Simulation summary

We ran B2GP-PLYP-D3(BJ)//ωB97X-D3(BJ) on the gas-phase electron-impact dissociative ionization e + SnH2Cl2 → SnHCl2⁺ + H + 2e (remark: not checked against measurements) and found that its 0 K thermochemical threshold energy is 11.16 eV.
When a C-for-Ga substitution (CGa) in gallium phosphide is calculated with r2SCAN with HSE06 band edges (remark: this method missed its lab check on levels), the ZPL (e⁻ capture at q = +1) is 1.25 eV, the lattice relaxation energy for electron capture by the +1 charge state is 0.33 eV, the mean phonon energy Eph for capture of an electron by the +1 charge state is 24 meV, the lower bound on the electron–phonon coupling strength (Huang–Rhys S) for electron capture at defect charge +1 is 13.6, the classical electron capture barrier for charge state +1 is 0.64 eV and the photoluminescence linewidth at 300 K for recombination of a conduction-band electron with the defect in charge state +1 is 0.32 eV.